First-principles data

Sr2HgS3 [C2/m] was studied in HSE06, where its net spin moment equals 0.00 Bohr magnetons per atom.
Within PBEsol, tetragonal RaNH [#107] is found to have a net spin moment of 0.00 Bohr magnetons per atom.
Within r2SCAN, full-Heusler Pd$_2$YSb is found to have a net spin moment of 0.00 Bohr magnetons per atom.
LiGe [I4mm] was studied in r2SCAN, where its net spin moment equals 0.00 Bohr magnetons per atom.
triclinic Lu$_2$NO$_2$Cl$_5$ [#1] was studied in rev-vdW-DF2, where its net spin moment equals 0.00 Bohr magnetons per atom.
Within r2SCAN, LuZn2SbO6 [R3] is found to have a net spin moment of 0.00 Bohr magnetons per atom.
Within r²SCAN+rVV10, hexagonal Li$_6$SiAs [#187] is found to have a net spin moment of 0.00 Bohr magnetons per atom.
Within r2SCAN, NaNb3O8 [Cm] is found to have a net spin moment of 0.00 Bohr magnetons per atom.
orthorhombic lead orthosilicate [#44] was studied in r2SCAN, where its net spin moment equals 0.00 Bohr magnetons per atom.
Within r²SCAN+rVV10, hexagonal In$_5$Sb [#191] is found to have a net spin moment of 0.00 Bohr magnetons per atom.
Within r²SCAN+rVV10, monoclinic YCCl [#14] is found to have a net spin moment of 0.00 Bohr magnetons per atom.
DyMg5CuAg3 [R3m] was studied in r2SCAN (remark: 4f moments left out), where its net spin moment equals 0.00 Bohr magnetons per atom.
MnGe3Te4 [R3m] was studied in r²SCAN+rVV10, where its net spin moment equals 0.00 Bohr magnetons per atom.
Zr13Rh7 [P3m1] was studied in r2SCAN, where its net spin moment equals 0.00 Bohr magnetons per atom.
Within PBEsol, monoclinic GaNaI$_3$Cl [#14] is found to have a net spin moment of 0.00 Bohr magnetons per atom.
Within r²SCAN+rVV10, gamma-copper(I) bromide is found to have a net spin moment of 0.00 Bohr magnetons per atom.
cubic Au$_2$K$_6$SiO$_4$ [#216] was studied in r²SCAN+rVV10, where its net spin moment equals 0.00 Bohr magnetons per atom.
Within r2SCAN, cubic IrRh$_6$Mg [#225] is found to have a net spin moment of 0.00 Bohr magnetons per atom.
Within r2SCAN, hexagonal Nb$_2$BS [#194] is found to have a net spin moment of 0.00 Bohr magnetons per atom.
Within r2SCAN, orthorhombic AlNi$_4$Nd [#65] (remark: 4f moments left out) is found to have a net spin moment of 0.00 Bohr magnetons per atom.
Within r²SCAN+U, crednerite MnCuO$_2$ is found to have a net spin moment of 0.00 Bohr magnetons per atom.
orthorhombic ZnNaP [#62] was studied in optB86b-vdW, where its net spin moment equals 0.00 Bohr magnetons per atom.
BaAu4In4 [I422] was studied in r2SCAN, where its net spin moment equals 0.00 Bohr magnetons per atom.
Within r2SCAN, Na3InAl2F12 [C2] is found to have a net spin moment of 0.00 Bohr magnetons per atom.
Within r2SCAN, triclinic V$_6$Zn$_{17}$O$_{32}$ [#2] is found to have a net spin moment of 0.00 Bohr magnetons per atom.
triclinic PtPdP$_4$ [#2] was studied in r2SCAN, where its net spin moment equals 0.00 Bohr magnetons per atom.
Within r²SCAN+rVV10, tetragonal BiMnK [#129] is found to have a net spin moment of 0.00 Bohr magnetons per atom.
Within PBEsol, hexagonal SnPdMg [#186] is found to have a net spin moment of 0.00 Bohr magnetons per atom.
InI [Cmcm] was studied in r²SCANh, where its net spin moment equals 0.00 Bohr magnetons per atom.
Within r2SCAN, rhombohedral InAsF$_6$ [#148] is found to have a net spin moment of 0.00 Bohr magnetons per atom.
Within r2SCAN, V2O5 [C2] is found to have a net spin moment of 0.00 Bohr magnetons per atom.
Within r²SCAN+rVV10, rhombohedral AlZnSbS [#160] is found to have a net spin moment of 0.00 Bohr magnetons per atom.